First-principles data

Q: What does r2SCAN with half a core hole give for an O atom (neighbours Ga at 1.83 Å (which has 4 O), Ga at 1.95 Å (5 O), In at 2.07 Å (4 O); 2.74 Å from the defect) at an O vacancy (charge +2; the missing O was bonded to 1 In and 2 Ga; nearest metals Ga at 2.2 Å, Ga at 2.4 Å, Ga at 2.8 Å, Ga at 2.8 Å and In at 2.9 Å) in a-InGaO (In:Ga = 1:5) (remark: such values missed their lab check; a learned potential made the glass)?
A: The O K-edge XAS onset shift vs. the same atom in the defect-free structure is -0.25 eV and the O K-edge absorption centroid shift relative to the same atom without the defect is 0.01 eV.

Q: What does DFT-r2SCAN give for a nearest-neighbor Sc_Ga–Sn_Ga pair in GaN (q = +1) (remark: such values missed their lab check, which had only other elements)?
A: The initial-state E_B(defective) − E_B(pristine) for Ga 2p, averaged over 2 atoms 2.8 Å from the defect center is 0.44 eV, the Ga 2p binding energy shift from the defect-free crystal in the initial-state approximation, for one atom 3.6 Å from the defect centre (lower value of 2 site types at this distance) is 0.29 eV, the initial-state Ga 2p core-level binding energy shift relative to the pristine crystal for an atom 3.6 Å from the defect center (higher value of 2 inequivalent site types at that distance) is 0.44 eV, the Ga 2p binding energy shift relative to defect-free bulk in the initial-state approximation (single atom 4.0 Å from the defect centre) is 0.35 eV, the initial-state E_B(defective) − E_B(pristine) for Ga 2p, averaged over 2 atoms 4.2 Å from the defect center is 0.26 eV and the initial-state E_B(defective) − E_B(pristine) for Ga 2p, averaged over 2 atoms 4.6 Å from the defect center is 0.26 eV.

Q: What does DFT-HSE06 give for a Sb_Zr center in baddeleyite (ZrO2) (spin state with total moment 0 μB for defect charge +1 and 1 μB for defect charge 0) (remark: one charge is never the lowest (negative U))?
A: The (+1/0) level relative to the valence band maximum is 3.54 eV and the donor ionization energy (+1/0) is 1.75 eV.

Q: What does DFT-HSE06 give for an O vacancy near the interface of amorphous Al2O3 on ZnO(11-20) (3.8 Å into the ZnO from interface 1, total charge 0, reaction: the O vacancy + H2 → 2 H on its cations) (remark: one path at one site in one model; not checked against measurements)?
A: The forward energy barrier is 0.35 eV, the reverse reaction barrier is 1.69 eV and the energy of reaction (final minus initial state) is -1.34 eV.

Task: estimate the HSE06-D3(BJ)//r2SCAN+rVV10 result for the reaction O-Hf(NMe2)3* + H2O → O-Hf(NMe2)2(OH)* + HNMe2 (co-reactant's ligand exchange; following O-H* + Hf(NMe2)4 → O-Hf(NMe2)3* + HNMe2; the grafted Hf is bonded to one O and two OH of the surface) on La2O3 (0001) (hexagonal, hydroxylated, 10.0 OH/nm²) (1.20 nm² slab cell) (remark: r2SCAN+rVV10 missed its lab check on barriers; a higher saddle may lie on the way; the saddle covers only a later part of the step; the saddle covers only part of the step).
Answer: E_a,rev (from adsorbed products) -0.01 eV

Q: What does DFT (LDA) give for orthorhombic antipolar Hf0.5Zr0.5O2 (space group No. 61, Pbca) containing terbium on 6.25% of its cation sites and charge-balancing oxygen vacancies on 1.56% of its O sites (cell and ions relaxed to zero stress, single Hf15Zr15Tb2O63 SQS cell) (remark: not checked against measurements)?
A: The smallest pseudocubic lattice constant is 4.986 Å, the length of the middle pseudocubic axis is 5.046 Å and the longest pseudocubic lattice parameter is 5.208 Å.

Q: What does r2SCAN+rVV10 give for the band of the bend of OH bonded to two Hf (the 2nd highest in wavenumber of 3 such; one mode per cell) at the reacting site before the step O-H* + O-HfCl3* → (O)2HfCl2* + HCl (earlier: HfCl4 binds at O-H and loses Cl as HCl) on hydroxylated m-HfO2(-111) surface (OH coverage: 2.3 nm⁻² terminal, 2.3 nm⁻² bridging) (lateral cell size 1.3 nm²) (remark: such values missed their lab check in r2SCAN+rVV10)?
A: The ω_harm is 933 cm⁻¹ and the harmonic wavenumber after deuteration (H → D) is 672 cm⁻¹.

Task: estimate the optB88-vdW on rev-vdW-DF2 geometries result for an ordered monolayer of C6H6O (R-OH → RO* + ½ H2, R = phenyl) on bare Au(111) surface (surface density 3.92 molecules per nm², 2 in each cell) (remark: not checked against measurements; noisy by about 0.05 eV; without the herringbone reconstruction).
Answer: work function of the unfunctionalized surface 5.50 eV